We ran DD-PBE0 + transition-state theory with r2SCAN prefactors on an O vacancy in amorphous InGaZnO4 of low density (4.75 g/cm³) (168-atom sample no. 5) (remark: a learned potential made the glass; not checked against measurements; corrected for the glass's own relaxation) and found that its lg(D / cm² s⁻¹) at 100 °C, Fermi level at E_C, with trapping at charge 0 is -42.6, its lg(D / cm² s⁻¹) at 200 °C, Fermi level at E_C, with trapping at charge 0 is -33.8, its lg(D / cm² s⁻¹) at 300 °C, Fermi level at E_C, with trapping at charge 0 is -28.0 and its lg(D / cm² s⁻¹) at 400 °C, Fermi level at E_C, with trapping at charge 0 is -24.0.